At the DFT-PBEsol level, Ni ad-cluster of 5 atoms on a freestanding MoS₂ sheet one layer thick, lacking one in 16 of its top S atoms (lowest-energy isomer identified, without surface reaction) (remark: the same calculation in r2SCAN+rVV10 missed its lab check; each separated part has a vacancy of its own; rests on an intact structure that is metastable against reacting with the surface) shows a binding energy per atom against isolated adatoms (positive if bound) of -0.41 eV, an energy to detach one atom as an isolated adatom of -0.64 eV and an energy to split into adsorbed clusters of 3 and 2 atoms of -0.65 eV.
According to r2SCAN+rVV10, a 3-atom Rh cluster on Si(100)-(2×1), with one Cl on each dimer atom (lowest form found, including any reaction with the surface) (remark: this method missed its lab check; an atom lies within the surface; it reacts with the surface, and a lower structure may well be missing) has a binding energy per atom against isolated adatoms (positive if bound) of 0.54 eV, an energy per atom relative to the bulk metal of 0.29 eV and a binding energy per atom against free atoms (positive if bound) of 5.50 eV.
At the r2SCAN+rVV10 level, a 3-atom Ta cluster on bare NiSi(010), in the setting Pnma, whose b is the shortest axis (lowest-energy isomer located, incl. any surface reaction) (remark: this method missed its lab check; may include a change of the surface itself; it reacts with the surface, and a lower structure may well be missing; the thin slab distorts; the surface is metastable, as it has a lower form) shows a binding energy per atom against isolated adatoms (positive if bound) of 0.42 eV, an energy per atom relative to the bulk metal of 0.10 eV and a binding energy per atom against free atoms (positive if bound) of 8.21 eV.
According to r2SCAN+rVV10, Ti 4-atom cluster on the bare (001) face of tetragonal W₂N (β-Mo₂N-type) (lowest-energy isomer identified, without surface reaction) (remark: this method missed its lab check; rests on an intact structure that is metastable against reacting with the surface; the slab's magnetism may be an artefact; the surface is metastable, as it has a lower form) has a binding energy per atom against isolated adatoms (positive if bound) of 0.43 eV, an energy per atom relative to the bulk metal of -0.30 eV, a binding energy per atom against free atoms (positive if bound) of 5.17 eV and an energy to split into adsorbed clusters of 2 and 2 atoms of 1.37 eV.
At the DFT-PBEsol level, a cluster of 2 Ru atoms on the clean β-Si₃N₄(0001) surface (lowest-energy isomer identified, without surface reaction) (remark: the same calculation in r2SCAN+rVV10 missed its lab check; the surface is metastable, as it has a lower form) shows a binding energy per atom against isolated adatoms (positive if bound) of 0.26 eV, an energy to detach one atom as an isolated adatom of 0.52 eV, an energy per atom relative to the bulk metal of 1.38 eV and a binding energy per atom against free atoms (positive if bound) of 6.39 eV.
At the r2SCAN+rVV10 level, a 6-atom W cluster on TiN(111), with a full layer of O in the places of the next N, and H on one O in three (lowest form found, unreacted with the surface) (remark: this method missed its lab check; a larger cell may hold a lower, longer shape; rests on an intact structure that is metastable against reacting with the surface; an idealized termination) shows a binding energy per atom against isolated adatoms (positive if bound) of 2.60 eV, an energy to detach one atom as an isolated adatom of 4.08 eV, an energy per atom relative to the bulk metal of 3.23 eV, a binding energy per atom against free atoms (positive if bound) of 5.12 eV, an energy to split into adsorbed clusters of 4 and 2 atoms of 6.64 eV and an energy to split into adsorbed clusters of 3 and 3 atoms of 7.08 eV.
At the r2SCAN+rVV10 level, a 5-atom Au cluster on α-cristobalite SiO2(101) with 4.9 F per nm² (lowest form found, unreacted with the surface) (remark: this method missed its lab check; the flat form isn't level) shows a binding energy per atom against isolated adatoms (positive if bound) of 1.69 eV, an energy to detach one atom as an isolated adatom of 2.19 eV, an energy per atom relative to the bulk metal of 1.77 eV, a binding energy per atom against free atoms (positive if bound) of 2.05 eV and an energy to split into adsorbed clusters of 3 and 2 atoms of 2.24 eV.
According to DFT-PBEsol, Au5 cluster on Cu(111) (lowest-energy isomer identified, without surface reaction) (remark: the same calculation in r2SCAN+rVV10 missed its lab check; a larger cell may hold a lower, longer shape) has a binding energy per atom against isolated adatoms (positive if bound) of 0.21 eV, an energy to detach one atom as an isolated adatom of 0.38 eV, an energy per atom relative to the bulk metal of 0.20 eV, a binding energy per atom against free atoms (positive if bound) of 3.54 eV and an energy to split into adsorbed clusters of 3 and 2 atoms of 0.48 eV.
According to DFT-PBEsol, a 2-atom Cu cluster on hydroxylated α-Al2O3(0001), with 15.3 bridging OH per nm² (lowest form found, unreacted with the surface) (remark: the same calculation in r2SCAN+rVV10 missed its lab check; may include a change of the surface itself; a cluster changed between flat and heaped in this method) has a binding energy per atom against isolated adatoms (positive if bound) of 1.00 eV, an energy to detach one atom as an isolated adatom of 2.00 eV, an energy per atom relative to the bulk metal of 2.14 eV and a binding energy per atom against free atoms (positive if bound) of 1.94 eV.
At the HSE06+D3(BJ)//r2SCAN+rVV10 level, a supported Mo_6 cluster on bare GaN(10-10) (lowest-energy isomer identified, without surface reaction) (remark: the same calculation in r2SCAN+rVV10 missed its lab check; a larger cell may hold a lower, longer shape; the program warned about an electronic state; the flat form isn't level) shows a binding energy per atom against isolated adatoms (positive if bound) of 1.47 eV and a binding energy per atom against free atoms (positive if bound) of 4.05 eV.
At the HSE06+D3(BJ)//r2SCAN+rVV10 level, a supported Pt_6 cluster on bare AlN(10-10) (lowest-energy isomer identified, without surface reaction) (remark: the same calculation in r2SCAN+rVV10 missed its lab check; a larger cell may hold a lower, longer shape) shows a binding energy per atom against isolated adatoms (positive if bound) of 0.75 eV, a binding energy per atom against free atoms (positive if bound) of 4.81 eV and an energy to split into adsorbed clusters of 4 and 2 atoms of 1.87 eV.
According to DFT-PBEsol, a 6-atom Ir cluster on bare monoclinic HfO2(-111) (lowest form found, unreacted with the surface) (remark: the same calculation in r2SCAN+rVV10 missed its lab check; rests on an intact structure that is metastable against reacting with the surface) has a binding energy per atom against isolated adatoms (positive if bound) of 2.33 eV, an energy to detach one atom as an isolated adatom of 2.52 eV, an energy per atom relative to the bulk metal of 2.53 eV, a binding energy per atom against free atoms (positive if bound) of 5.84 eV, an energy to split into adsorbed clusters of 4 and 2 atoms of 2.72 eV and an energy to split into adsorbed clusters of 3 and 3 atoms of 2.60 eV.
According to r2SCAN+rVV10, a cluster of 6 Pt atoms on a WS₂ monolayer (lowest-energy isomer identified, without surface reaction) (remark: this method missed its lab check) has a binding energy per atom against isolated adatoms (positive if bound) of 1.33 eV, an energy to detach one atom as an isolated adatom of 1.99 eV, an energy per atom relative to the bulk metal of 2.00 eV, a binding energy per atom against free atoms (positive if bound) of 4.11 eV, an energy to split into adsorbed clusters of 4 and 2 atoms of 2.79 eV and an energy to split into adsorbed clusters of 3 and 3 atoms of 3.16 eV.
According to r2SCAN+rVV10, Cu6 cluster on Mo(110) (lowest-energy isomer identified, without surface reaction) (remark: this method missed its lab check) has a binding energy per atom against isolated adatoms (positive if bound) of 0.33 eV, an energy to detach one atom as an isolated adatom of 0.48 eV, an energy per atom relative to the bulk metal of 0.05 eV, a binding energy per atom against free atoms (positive if bound) of 4.08 eV, an energy to split into adsorbed clusters of 4 and 2 atoms of 0.62 eV and an energy to split into adsorbed clusters of 3 and 3 atoms of 0.75 eV.
At the DFT-PBEsol level, Sb_4 on clean distorted-cubic TaN(100) (lowest-energy isomer identified, without surface reaction) (remark: the same calculation in r2SCAN+rVV10 missed its lab check; a soft, vacancy-free slab, unlike the real crystal) shows a binding energy per atom against isolated adatoms (positive if bound) of 0.38 eV, an energy to detach one atom as an isolated adatom of 0.64 eV, a binding energy per atom against free atoms (positive if bound) of 3.63 eV and an energy to split into adsorbed clusters of 2 and 2 atoms of 0.60 eV.
At the r2SCAN+rVV10 level, a 5-atom Ta cluster on bare β-Mo2N(001) (lowest form found, unreacted with the surface) (remark: this method missed its lab check; rests on an intact structure that is metastable against reacting with the surface; the slab's magnetism may be an artefact) shows a binding energy per atom against isolated adatoms (positive if bound) of 0.87 eV, an energy to detach one atom as an isolated adatom of 1.00 eV, an energy per atom relative to the bulk metal of 1.15 eV, a binding energy per atom against free atoms (positive if bound) of 7.15 eV and an energy to split into adsorbed clusters of 3 and 2 atoms of 2.21 eV.
At the RPBE level, Mo5 cluster on Ru(0001) (lowest-energy isomer identified, without surface reaction) (remark: the same calculation in r2SCAN+rVV10 missed its lab check) shows a binding energy per atom against isolated adatoms (positive if bound) of 0.07 eV, an energy to detach one atom as an isolated adatom of 0.30 eV, an energy per atom relative to the bulk metal of 0.79 eV, a binding energy per atom against free atoms (positive if bound) of 4.86 eV and an energy to split into adsorbed clusters of 3 and 2 atoms of 0.50 eV.
At the DFT-PBEsol level, a 4-atom Co nanocluster on a single-layer 1T-PtSe₂ nanosheet (lowest-energy isomer identified, without surface reaction) (remark: the same calculation in r2SCAN+rVV10 missed its lab check; rests on an intact structure that is metastable against reacting with the surface; a cluster reacted with the surface in this method; the heaped form may be barely stable, or a saddle; the flat form isn't level) shows a binding energy per atom against isolated adatoms (positive if bound) of 0.65 eV, an energy per atom relative to the bulk metal of 2.10 eV, a binding energy per atom against free atoms (positive if bound) of 3.72 eV and an energy to split into adsorbed clusters of 2 and 2 atoms of 2.02 eV.
At the r2SCAN+rVV10 level, Ru_2 on W(110)-(2×1)-O (0.5 ML, threefold hollow sites) (lowest-energy isomer located, incl. any surface reaction) (remark: this method missed its lab check; it reacts with the surface, and a lower structure may well be missing) shows a binding energy per atom against isolated adatoms (positive if bound) of 0.25 eV, an energy per atom relative to the bulk metal of 1.45 eV and a binding energy per atom against free atoms (positive if bound) of 5.22 eV.